Computed values

When the Ni(CH2CHCH2)2 + H → Ni(CH2CHCH2) + CH3CHCH2 reaction with all species adsorbed on Ni/Si-terminated NiSi(111) is calculated with harmonic transition-state theory on optB88-vdW//rev-vdW-DF2 (remark: the same calculation in rev-vdW-DF2 missed its lab check on barriers; a much lower path may exist), the 200 °C forward rate constant per site at unit coverages, log10(k/s⁻¹) is -2.9, the 300 °C forward rate constant per site at unit coverages, log10(k/s⁻¹) is 0.0, the 400 °C forward rate constant per site at unit coverages, log10(k/s⁻¹) is 2.0 and the log10(k_rev/s⁻¹) at 300 °C, per site at unit coverages is -8.3. When the dissociation of adsorbed Si2H6 into adsorbed SiH3SiH2 and H on N(CH3)2-precovered Mo(110) (4.5 N(CH3)2 per nm²) (simulation cell of 1.12 nm² in the surface plane) is calculated with harmonic transition-state theory on RPBE//rev-vdW-DF2 (remark: the layer rearranges into a higher form than its reference, and a lower one may exist; an adsorbed state may be short-lived; the saddle is mainly another motion than the bond's breaking), the log10(k_rev/s⁻¹) at 300 °C, per site at unit coverages is -10.0. When a defect pair of Al replacing Zn and an In vacancy in monoclinic IGZO in P2/m (Ga and Zn ordered in rows, charge -1, spin 1/2, on the In site with 6 O at a mean 2.19 Å, about Cs symmetry, nucleus: In with 6 O at 2.15 to 2.22 Å, 3.83 Å from the atom with the most spin) is calculated with PBEsol on HSE06 geometries, the indium-115 quadrupole coupling constant eQV_zz/h is 143 MHz and the spin density integrated over the atom's Voronoi cell is 0.000 electrons. When an N atom (in C6H19N3Si; bonded to 2 C and Si, and to Ir of the surface) of reacted SiH(NMe2)3 (rearranged) on Ir(111)-(2×2)-O (θ = 1/4, fcc sites) (adsorption density 0.98 nm⁻²) is calculated with PBEsol ΔSCF on r²SCAN+rVV10 geometries (remark: its lab check passed, but had no case like this; other products may be lower), the nitrogen 1s electron binding energy below the Fermi level after calibration against a single experimental peak is 399.49 eV. When the isolated neutral Ca–As diatomic system (lowest state found, a positive value means As is the positive end of the dipole) is calculated with scalar-relativistic r²SCAN, the electric dipole moment at an internuclear distance of 0.5 Å is -3.09 D, the electric dipole moment at an internuclear distance of 0.6 Å is -3.49 D, the electric dipole moment at an internuclear distance of 0.7 Å is -3.54 D, the electric dipole moment at an internuclear distance of 0.8 Å is -3.49 D, the electric dipole moment at an internuclear distance of 0.9 Å is -4.41 D and the electric dipole moment at an internuclear distance of 1 Å is -4.33 D. We ran DFT (r2SCAN) on the 90 O atoms in amorphous mixed oxide of indium, gallium and zinc in the atomic proportions 5:1:6 (defect-free, melt-quenched sample 4) (remark: not checked against measurements; a learned potential made the glass) and found that its mean initial-state ΔEB(O 1s) for the 4 sites with 2 In + 1 Ga coordination (zero at the mean of all O sites) is -0.05 eV, its average initial-state O 1s binding energy shift of the 10 atoms coordinated by 2 In, 1 Ga and 1 Zn relative to the overall O average is 0.36 eV, its mean initial-state ΔEB(O 1s) for the 7 sites with 2 In + 1 Zn coordination (zero at the mean of all O sites) is -0.39 eV, its mean initial-state ΔEB(O 1s) for the 22 sites with 2 In + 2 Zn coordination (zero at the mean of all O sites) is 0.03 eV, its average initial-state chemical shift in O 1s binding energy for the 3 sites that are 3-fold coordinated by indium, referenced to the mean over all oxygen sites is -0.10 eV and its mean initial-state ΔEB(O 1s) for the 7 sites with 3 In + 1 Zn coordination (zero at the mean of all O sites) is -0.10 eV. We ran DFT (r2SCAN) on Ru at the Σ11 (113)[1-10] symmetric tilt grain boundary of fcc Cu (solute replacing Cu at 1.2 Å from the GB plane, coverage of 1 atom per 0.85 nm²) (remark: this method missed its lab check) and found that its solute binding energy relative to a substitutional site in bulk Cu, negative if bound is 0.13 eV. We ran hybrid DFT (HSE06) on H_i in a-In-Ga-Zn-O (In:Ga:Zn = 4:1:1) (EF at CBM, ½H2 as reference state, 174-atom structure no. 4) (remark: a learned potential made the glass; not checked against measurements) and found that its formation energy at the most stable site in charge state +1 is -1.57 eV and its formation energy of the charge -1 defect at its most stable site, with only hydrides counted in the -1 state is 0.74 eV. When C on O's site next to N on O's site in α-Al2O3 in R-3c (charge -1, atom: Al with 4 O at 1.82 to 2.29 Å, 1 N at 1.83 Å and 1 C at 1.94 Å, 1.8 Å from the defect) is calculated with PBEsol ΔSCF on r²SCAN geometries (remark: such values missed their lab check, which had only other elements), the Al 2p core-electron binding energy shift (ΔCEBE) relative to the pristine lattice is -1.73 eV. When amorphous In-Zn-O (In:Zn = 1:1) containing one interstitial O2 molecule (charge 0, as a triplet O2 molecule, with O bonded to In at 2.60 Å, and O bonded to Zn at 2.29 Å, Zn at 2.40 Å) is calculated with DFT (r2SCAN) (remark: a learned potential made the glass), the r(O–O) is 1.232 Å, the highest harmonic wavenumber of the defect with the host atoms frozen is 1384 cm⁻¹ and the mean Bader charge on those oxygen atoms is -0.15 e. When the gas-phase dissociation Mo(NtBu)2Br → Mo(NtBu)Br + NtBu is calculated with ωB97M-V//ωB97X-D3(BJ) (remark: not checked against measurements), the bond dissociation energy at 0 K is 4.31 eV. We ran r²SCAN with spin–orbit coupling on B2 YCu (r2SCAN-optimized geometry) and found that its ρλ at constant λ is 11.3 ×10⁻¹⁶ Ω m².